adsorbed Al atom on the Ca termination of C15 Al₂Ca(111), surface atoms repositioned to the most stable arrangement identified in the cell of the ideal termination; RPBE (remark: not checked against measurements; uses lower magnetic states in which it wasn't relaxed; this form of the face wouldn't be stable in equilibrium); effective formation energy at 300 °C relative to the stoichiometric bulk crystal 0.82 eV
tausonite (strontium titanate), silicon on the oxygen site; r2SCAN with HSE06 band edges (remark: the perfect host is probably unstable at 0 K; a charge may not be stable; the host's gap is unsure); (+4/+2) transition level above the valence band 3.23 eV; (+4/+2) transition level below the conduction band 0.10 eV
second transition state in the aqueous cleavage of the Si-Ge bond of Si(OSiH3)2(GeH3)-GeH3 (a cluster model of SiGe under its native oxide) by F⁻, 3 further explicit waters, etchant at 1 mol/L, associative path; at this point: Si-Ge breaks; B3LYP-D4/C-PCM; length of the Si–Ge bond to the leaving group 3.026 Å; magnitude of the unstable-mode frequency 69 cm⁻¹
clean p(2×2)-reconstructed Si(100) surface with asymmetric dimers, reaction Si3H8 → SiH(SiH3)2* + H*, slab cell with a surface area of 1.18 nm²; r2SCAN+rVV10; length of the new Si-Si bond in the product 2.35 Å; d_H-Si (new bond, product state) 1.50 Å
monoclinic zirconia, vacant zirconium site, charge -3, spin 1/2, about C1 symmetry, nucleus: Zr with 7 O at 2.07 to 2.25 Å, 3.2 Å from the atom with the most spin; r2SCAN on HSE06 geometries (remark: this charge is never the stable one); ⁹¹Zr quadrupole coupling constant C_Q -19.9 MHz; spin density integrated over the atom's Voronoi cell -0.003 electrons
beta-gallium oxide (C2/m, no. 12), vacant gallium site, charge +1, spin 1, on the Ga site with 4 O at a mean 1.84 Å, about C1 symmetry, nucleus: Ga with 6 O at 1.91 to 2.17 Å, 4.48 Å from the atom with the most spin; HSE06 hybrid DFT (remark: a lower, rearranged state exists; the state is in doubt; the isotropic part lacks core polarization); isotropic hf interaction constant a of ⁶⁹Ga -10.7 MHz; b(⁶⁹Ga) (axial hf term, A∥ = a + 2b) 0.66 MHz
α-cristobalite SiO2(101) with 4.9 single silanols per nm², band of the Hf-O stretch of OH bonded to Hf (mixed with the motion of the slab's own bonds; the highest in wavenumber of 3 such; one mode per cell) at the reacting site before the step Hf-O-H* + HfCl4 → Hf-O-HfCl3* + HCl (earlier: HfCl4 binds at O-H and loses Cl as HCl, then H2O replaces the grafted group's Cl with OH, releasing HCl (three times)), 1.6 nm² cell; r2SCAN+rVV10 (remark: such values missed their lab check in r2SCAN+rVV10; less sure, as it couples to atoms that were held); harmonic frequency 701 cm⁻¹; ν̃_harm with H replaced by ²H 682 cm⁻¹
gas-phase electron-impact dissociative ionization e + GaF(OH) → Ga(OH)⁺ + F + 2e; B2GP-PLYP-D3(BJ)//ωB97X-D3(BJ) (remark: not checked against measurements); thermochemical reaction threshold ΔE(0 K) 12.78 eV
surface reaction Al(N(CH₃)₂)_ads → Al_ads + N(CH₃)₂_ads on Al/Ni-terminated NiAl(110); harmonic transition-state theory on RPBE//rev-vdW-DF2 (remark: the saddle has no imaginary mode on a rigid slab); 200 °C forward rate constant, log10(k/s⁻¹) -5.3; 300 °C forward rate constant, log10(k/s⁻¹) -2.3; 400 °C forward rate constant, log10(k/s⁻¹) -0.1; log10 k_b (s⁻¹ per site, unit coverages) at 300 °C 12.0
β-silicon nitride, carbon on the nitrogen site neighboring boron on the silicon site, charge -1, spin 1/2, on the N site with 3 Si at a mean 1.73 Å, about Cs symmetry, nucleus: N with 3 Si at 1.72 to 1.74 Å, 2.92 Å from the atom with the most spin, mean of 2 alike; r2SCAN on HSE06 geometries (remark: in a test radical the isotropic part was over 25% off the all-electron value); isotropic hyperfine parameter A_iso of ¹⁴N 2.94 MHz; dipolar hyperfine coupling T of ¹⁴N (A∥ = A_iso + 2T) 0.82 MHz
rutile germanium dioxide (P4₂/mnm, no. 136), oxygen divacancy, charge +2, atom: Ge with 4 O at 1.86 to 1.90 Å, 1.9 Å from the defect; r2SCAN meta-GGA (remark: the vacancy's electrons may be shared out unevenly); QTAIM atomic charge of Ge in the ground state 1.90 e; Δq_Bader(Ge) relative to the pristine bulk -0.68 e
Ru(101̄5) with adsorbed CH₃CH₂C; optB88-vdW//rev-vdW-DF2 (remark: the same calculation in rev-vdW-DF2 missed its lab check); formation energy (reference species: CH₄(g), H₂(g)) 1.53 eV
reaction of [WO₂F(OH)(H₂O)₂] with HF in water to give [WO₂F₂(H₂O)₂] and H₂O; r2SCAN-D4/SMD//B3LYP-D4 with no outer waters (remark: not checked against measurements, and ωB97M-V/SMD's mean absolute error on binding constants is 8.1 log units); logarithmic equilibrium constant log K at 25 °C 5.7
amorphous In-Ga-Zn-O (In:Ga:Zn = 1:1:4), O atom (bonded to 4 Zn; 3.14 Å from the defect) at interstitial H (charge -1; as a hydroxyl; nearest metals Zn at 2.5 Å, Zn at 2.6 Å, In at 2.7 Å, In at 2.8 Å and Zn at 2.9 Å); r2SCAN meta-GGA (remark: such values missed their lab check; a learned potential made the glass; it may ionize in a larger cell; metals trap two of the electrons, and in HSE06 such forms are almost never as stable as charge +1; the sign means little, as η is near 1); ¹⁷O C_Q -1.87 MHz; η (EFG) 0.95
SiH₂SiH₂ dissociation (SiH₂SiH₂* → 2 SiH₂*) on the Si termination of PtSi(011) (b < a < c setting); r2SCAN+rVV10//rev-vdW-DF2 (remark: not checked against measurements); Δ_rE for separately adsorbed species 0.48 eV
H_i at the Si₃N₄/Al₀.₂₅Ga₀.₇₅N interface for both polarities of Al₀.₂₅Ga₀.₇₅N, 1.2 Å into the Al0.25Ga0.75N from interface 1, the metal face, (0001), of Al0.25Ga0.75N against Si3N4, bonded to 1 N at charge +1, bonded to 2 Al + 1 Ga at charge -1; HISS (remark: one site in one model; the H stays a proton, with its electrons on the stack's own atoms; its depth differs with its charge; the same calculation in HSE06 missed its lab check); effective correlation energy U for defect charge q = 0 -1.26 eV